Computed values

HSE predicts that HgZn7S6Te2 [P3m1] (+3% (0001) biaxial strain) has a calculated band gap of 1.08 eV.
HSE predicts that Sc2GeSb2Te7 [P-3m1] (+2% (0001) biaxial strain) has a calculated band gap of 0.80 eV.
GGA-PBEsol predicts that wurtzite GaN [P63mc] (-2% biaxial strain in the (10-10) plane) has a calculated band gap of 2.01 eV. In the lab, unstrained GaN (2H, P63mc) shows a band gap of 3.4 eV.
evGW@r2SCAN gives sulfur trioxide [P21/c] (+3% (010) biaxial strain) a calculated band gap of 10.43 eV.
HSE gives Al2BP2As [P3m1] (-0.5% (10-10) biaxial strain) a calculated band gap of 1.73 eV.
HSE predicts that Cd3S2Se [P-4m2] has a calculated band gap of 1.78 eV.
HISS+SOC gives SBr [Aea2] (under an applied pressure of 6 GPa) a calculated band gap of 2.91 eV.
HSE predicts that LiScSSe [P3m1] has a calculated band gap of 2.65 eV.
HSE gives Sc3ZnAl2 intermetallic [P4/mmm] (-3% (110) biaxial strain) a calculated band gap of 0.00 eV.
DFT-LDA predicts that Rb3Sc3Te4Se2 [C2/m] has a calculated band gap of 0.86 eV.
GW (G0W0@r2SCAN) gives Al5As2Sb3 [Imm2] a calculated band gap of 1.59 eV.
MS1 predicts that the potassium silver bismuth chloride KAgBiCl6 [C2] has a calculated band gap of 0.00 eV.
GGA-PBEsol gives ordered ZnSe0.4Te0.6 [I-4m2] a calculated band gap of 0.97 eV.
AM05 gives CdZn3W4Se16 [P2] a calculated band gap of 0.00 eV.
evGW0@r2SCAN predicts that B2AsSb [R3m] (-1.5% axial strain in the [1-100] direction) has a calculated band gap of 1.03 eV.
rVV10 predicts that NbZr2S3Te3 [Cm] has a calculated band gap of 0.00 eV.